First-principles data

Task: estimate the PBEsol ΔSCF on r2SCAN+rVV10 geometries result for a C atom (bonded to 2 H, O and C) of intact adsorbed EtOH on aminated (001) surface of monoclinic HfO2 with 3.8 bridging NH2 and 3.8 bridging OH groups per nm² (surface coverage 0.95 nm⁻²) (remark: not checked against measurements; the surface is metastable, as it has a lower form).
Answer: core-level C 1s binding-energy shift (relative to C bonded to 2 H, O and C in gaseous EtOH) -0.66 eV

Task: estimate the optB88-vdW//rev-vdW-DF2 result for the bond scission step AlH(CH3)2* → Al(CH3)2* + H* on the Al/Ni-terminated (110) facet of NiAl at an initial coverage of 7.5 Cl* per nm² (0.94 nm² of surface per periodic cell) (remark: the same calculation in rev-vdW-DF2 missed its lab check on clean surfaces' barriers; the layer rearranges into a higher form than its reference, and a lower one may exist; the saddle has no imaginary mode on a rigid slab; the saddle is mainly another motion than the bond's breaking).
Answer: activation barrier from the adsorbed reactant 0.12 eV and reverse activation barrier from the separately adsorbed products 0.33 eV

Task: estimate the r2SCAN with a full core hole result for an O atom (neighbours Ga at 1.81 Å (which has 4 O), Ga at 1.88 Å (4 O), Ga at 1.88 Å (5 O)) in amorphous Ga-Zn-O with Ga:Zn = 5:1 (quenched structure 5, no defects, broadening of 1 eV, energy axis shifted so the ZnO peak matches experiment) (remark: not checked against measurements; a learned potential made the glass).
Answer: peak cross-section of the O K-edge absorption (the only peak) 1.10 Mb

Task: estimate the rev-vdW-DF2 result for H2 adsorbed on Ru(0001) precovered with 1.9 cod per nm² (1.59 nm² cell, cod: 1,5-cyclooctadiene) (remark: this method missed its lab check on clean surfaces; an adsorbed state may be short-lived; only a state on top of the layer, and a chemisorbed one may have been missed).
Answer: adsorption energy (negative if bound) -0.04 eV

Task: estimate the HISS + one-dimensional multiphonon theory with HSE06 coupling result for a complex of a Mg-on-Si substitution and a Be-on-Si substitution in 4H-silicon carbide (both on k sites of Si, spin moment 0 μB in charge state -2 and 1 μB in charge state -3, metastable in charge state -3) (remark: the spin is unsure; a lower electronic state was found; the pair isn't bound at some charges; such values missed their lab check badly, and real capture can be far faster).
Answer: direct multiphonon capture cross-section at 300 K (electron capture at charge -2) 4.2e-21 cm²

Q: What does harmonic transition-state theory on RPBE//rev-vdW-DF2 give for the reaction Cu(iPr-amd)* → Cu(CH3CH(CH2)NC(CH3)NCH(CH3)CH3)* + H* on Al-terminated θ-CuAl2(001) precovered with 16.4 H per nm² (1.83 nm² cell, iPr-amd: N,N'-diisopropylacetamidinate) (remark: the surface itself rearranges; the layer rearranges into a higher form than its reference, and a lower one may exist; may include a further rebuilding of the surface; any barrier to entering the layer is left out; may be too fast, as any rise to the separated fragments isn't counted)?
A: The log10 of the reaction probability per collision from the gas (300 °C, if the layer doesn't block it) is -6.2.

Q: What does HSE06 ΔSCF on r2SCAN+rVV10 geometries give for a surface O atom (bonded to Si, and to Sb of the adsorbate; 0.3 Å below the adsorbate-free surface's top heavy atom) beside the adsorbed product of the step O-SbCl2* + H → O-SbCl* + HCl (earlier: SbCl3 binds at O-H and loses Cl as HCl) on α-cristobalite SiO2(101) surface with 4.9 single silanol groups per nm² (surface coverage 0.61 nm⁻²) (remark: its lab check passed, but had no case like this; the product may have lower forms; less sure, as electrons probably drifted into a level that the hole pulls down)?
A: The core-level O 1s binding energy (from the vacuum level of the adsorbate-free surface, calibrated to one measured line) is 537.08 eV and the core-level O 1s binding-energy shift (relative to the substrate's own line) is -0.88 eV.

Task: estimate the HSE06 on r2SCAN+rVV10 geometries result for layered hexagonal (held flat) GaN with Cr on 25% of the cation sites (stress-free, one quasi-random Ga36Cr12N48 cell) (remark: not checked against measurements; an electronic state is unsure).
Answer: highest filled level relative to the wurtzite phase's (aligned at the anions) -0.77 eV and lowest empty level relative to the wurtzite phase's (aligned at the anions) -0.23 eV

Task: estimate the r2SCAN with a full core hole result for an O atom (neighbours Ga at 1.88 Å (which has 4 O), Ga at 1.90 Å (4 O), Ga at 1.94 Å (4 O)) in amorphous Ga-Zn-O with Ga:Zn = 2:1 (quenched structure 6, no defects, broadening of 1 eV, energy axis shifted so the ZnO peak matches experiment) (remark: not checked against measurements; a learned potential made the glass).
Answer: peak cross-section of the O K-edge absorption (1st of 2 peaks) 1.46 Mb and peak cross-section of the O K-edge absorption (2nd of 2 peaks) 1.09 Mb

Q: What does r²SCAN give for substitutional P on Sc sites at the Al3Sc(111)/TaN(0001) interface (WC-type TaN, Ta-terminated) (solute coverage 1 atom per 0.87 nm², 1:4 coincidence cell, 0° rotation, TaN strained -1.6% and -1.6%) (remark: this method missed its lab check; an idealized interface, with no sites tried inside the TaN; the host has moments that may be an artifact; the conductor would break within itself first)?
A: The Rice-Wang change in the work of separation per solute atom (negative if embrittling) (solute on the TaN fracture surface) is -1.63 eV and the change in the work of separation per area (solute on the TaN fracture surface) is -0.30 J/m².

Q: What does PBE0-D3(BJ)//ωB97X-D3(BJ) give for the gas-phase dissociative electron attachment e⁻ + MoO2(NH2)(iPr-amd) → MoO2(iPr-amd) + NH2⁻ (iPr-amd: N,N'-diisopropylacetamidinato) (remark: not checked against measurements)?
A: The thermochemical threshold energy at 0 K is 2.16 eV.

Task: estimate the ωB97M-V/C-PCM//B3LYP-D4 result for the cleavage of the Si-N bond in Si(OH)3-NHSi(NH2)3 (a Si3N4 model cluster) by aqueous F⁻ (3 extra explicit H2O, [etchant] = 1 M, associative pathway) (remark: this method missed its lab check).
Answer: Gibbs energy of the reactant complex relative to the separated reactants (25 °C) 15.4 kJ/mol, Gibbs energy of the first transition state relative to the separated reactants (Si-F forms, 25 °C) 48.4 kJ/mol, Gibbs energy of the first intermediate relative to the separated reactants (adduct, 25 °C) 40.8 kJ/mol, Gibbs energy of the second transition state relative to the separated reactants (2 H transfers, 25 °C) 70.1 kJ/mol, Gibbs energy of the second intermediate relative to the separated reactants (adduct, 25 °C) 45.7 kJ/mol and Gibbs energy of the third transition state relative to the separated reactants (Si-N breaks, 25 °C) 54.1 kJ/mol

Q: What does r2SCAN ΔSCF on r2SCAN+rVV10 geometries give for a Si atom (bonded to 2 H and 2 N) of intact adsorbed SiH2(NEt2)2 on OH-terminated amorphous Al2O3 (7.2 OH nm⁻²) (surface coverage 0.45 nm⁻²) (remark: not checked against measurements; one small patch, and a learned potential made the glass; the surface is metastable, as it has a lower form)?
A: The core-level Si 2p3/2 binding-energy shift (relative to Si bonded to 2 H and 2 N in gaseous SiH2(NEt2)2) is 0.31 eV, the initial-state part of the Si 2p3/2 shift (relative to Si bonded to 2 H and 2 N in gaseous SiH2(NEt2)2) is 1.20 eV and the final-state (screening) part of the Si 2p3/2 shift (relative to Si bonded to 2 H and 2 N in gaseous SiH2(NEt2)2) is -0.89 eV.

Q: What does harmonic transition-state theory on RPBE//rev-vdW-DF2 give for the reaction between adsorbed Al(CH3CH(CH2)CH3)2 and adsorbed RuF5 yielding Al(CH3CH(CH2)CH3)2F and RuF4 adsorbates on aluminum-terminated RuAl(100) (remark: a lower minimum lies just before the saddle; only an estimate, as no saddle converged)?
A: The log10 of the forward rate constant in s⁻¹ (200 °C, per site at unit coverages) is 10.7, the log10 of the forward rate constant in s⁻¹ (300 °C, per site at unit coverages) is 11.1 and the log10 of the forward rate constant in s⁻¹ (400 °C, per site at unit coverages) is 11.4.

Task: estimate the rev-vdW-DF2 with HSE06 band edges result for a S-on-Sb substitution in Al8SbAs7 in F-43m, #216 (ordered alloy, chemical potentials referenced to the elemental phases) (remark: not checked against measurements).
Answer: formation energy with Fermi level in mid gap -1.88 eV and most stable charge with Fermi level in mid gap 1 e

Q: What does r2SCAN ΔSCF on r2SCAN+rVV10 geometries give for a C atom (in C9H17HfN2; bonded to H, 2 C and Hf; one of 5 alike) of reacted HfCp(NMe2)3 (split into C9H17HfN2 (on Ge) and C2H6N (on Si)) on bare Si0.5Ge0.5(100), with buckled dimers (p(2×2)) (coverage 0.82 per nm²) (remark: not checked against measurements; one random arrangement of the alloy; other products may be lower)?
A: The core-level C 1s binding-energy shift (relative to C bonded to H, 2 C and Hf in gaseous HfCp(NMe2)3) is -0.12 eV, the initial-state part of the C 1s shift (relative to C bonded to H, 2 C and Hf in gaseous HfCp(NMe2)3) is 1.38 eV and the final-state (screening) part of the C 1s shift (relative to C bonded to H, 2 C and Hf in gaseous HfCp(NMe2)3) is -1.50 eV.